When Pb₅MgSe₃Te₃ (P3m1) (-3% biaxial strain in the (11-20) plane) is calculated with HSE06 hybrid DFT, the cell length a is 4.330 Å, the cell parameter along the c axis is 21.08 Å, the theoretical density is 7.924 g/cm³, the ⟨d_NN⟩ is 2.975 Å, the shortest Pb–neighbor distance in the first coordination shell is 2.989 Å and the longest Pb–X distance (X = first-shell neighbor) is 3.217 Å.
We ran GGA-PBEsol on Al₆Sn₅ (R3̄c) and found that its calculated energy band gap is 0.24 eV.
When diiron trisulfide (R3̄) is calculated with GGA-PBEsol (remark: doubtful: the average over energy may be far from the value at the Fermi level itself, and can even change the other way), the electronic DOS in a window of about ±0.2 eV centered on the Fermi energy is 0.962 states/eV per atom.
When Cs₂PbF₂Br₄ (I4/mmm) (on the lattice of Cs2PbF2Cl4) is calculated with HSE06 hybrid DFT, the calculated E_g^dir is 1.845 eV.
When Cd2ScBiO6 (R3) is calculated with r2SCAN0, the calculated energy band gap is 3.75 eV.
We ran HSE06 hybrid DFT on MgAg₂Mn₂O₆ (R3̄) and found that its formation energy from the elements is -1.44 eV per atom.
We ran AK13 on GeBi₂ (Pbam) and found that its calculated E_g^dir is 0.406 eV.
When NiZn₇ (Fm3̄m) is calculated with SevenNet-0 (machine-learned potential), the bulk modulus is 100 GPa.